PtPd2Zn6 [C2/m, no. 12], -0.75% (001) biaxial strain; vdW-DF-C09; DOS within ~0.2 eV of E_F 0.253 states/eV per atom
LaRuFeSi2 [I-4m2, no. 119]; DFT-HSE06; DOS within ~0.2 eV of E_F 0.277 states/eV per atom; modulus of rigidity (Hill average) 84.78 GPa; Young's modulus E in the Hill approximation 205.5 GPa; elastic stiffness coefficient c11 283.6 GPa; elastic stiffness coefficient c12 94.76 GPa; elastic stiffness coefficient c13 56.40 GPa
MAX-phase Ta2GaC, uniaxial strain ∥ [1-100]: +1.5%; DFT-PBEsol; DOS within ~0.2 eV of E_F 0.388 states/eV per atom; strain energy E_s 2.491 meV per atom; tension-positive uniaxial stress 3.808 GPa
Sc4GeAsTe2 [P2/m, no. 10]; PBEsol+SOC; DOS within ~0.2 eV of E_F 0.348 states/eV per atom
TaS (tantalum monosulfide) [P63/mmc, no. 194]; DFT-PBEsol; DOS within ~0.2 eV of E_F 0.608 states/eV per atom; average Fermi velocity 6.163 10⁵ m/s; modulus of rigidity (Hill average) 104.8 GPa; Young's modulus E in the Hill approximation 270.9 GPa; elastic stiffness coefficient c11 293.9 GPa; elastic stiffness coefficient c12 171.1 GPa
ThPb [Pm-3m, no. 221]; DFT-PBEsol; DOS within ~0.2 eV of E_F 1.671 states/eV per atom; E − E(P4/mmm) 102.6 meV per atom
Pt2Ni3Pb4 [P3m1, no. 156], (0001) plane strained biaxially by -2.25%, remaining dimensions unchanged; MS-B86bl; DOS within ~0.2 eV of E_F 0.488 states/eV per atom
In2Se (diindium selenide) [C2/m, no. 12], (100) plane strained biaxially by +2.4%, remaining dimensions unchanged; WC; DOS within ~0.2 eV of E_F 0.130 states/eV per atom
Pt2NiAg3 [C2/m, no. 12]; DFT-HSE06; DOS within ~0.2 eV of E_F 0.394 states/eV per atom
Ag5Sn4 [I4/mmm, no. 139]; DFT-r2SCAN; DOS within ~0.2 eV of E_F 0.325 states/eV per atom
Fe5Pb [Cmmm, no. 65]; MVS; DOS within ~0.2 eV of E_F 0.715 states/eV per atom; spin polarization around the Fermi energy -59.34 %; largest atomic spin magnetic moment 2.922 μ_B
Sr3C [Cmme, no. 67], external pressure of 2 GPa; DFT-HSE06; DOS within ~0.2 eV of E_F 0.695 states/eV per atom
La2FeGaC [P4/mmm, no. 123]; HISS; DOS within ~0.2 eV of E_F 0.469 states/eV per atom; spin polarization around the Fermi energy 7.85 %; largest atomic spin magnetic moment 2.947 μ_B
MnFe2In [P4/mmm, no. 123]; HISS (remark: doubtful: it relaxed to a cell whose proportions differ from the given one's by over 8%); DOS within ~0.2 eV of E_F 0.369 states/eV per atom; spin polarization around the Fermi energy -38.72 %; largest atomic spin magnetic moment 4.245 μ_B
Cr3Si-type triniobium aluminide; r2SCAN+SOC; DOS within ~0.2 eV of E_F 1.488 states/eV per atom
V5W2 [R-3m, no. 166], in the unit cell of Ta5W2; DFT-r2SCAN; DOS within ~0.2 eV of E_F 1.431 states/eV per atom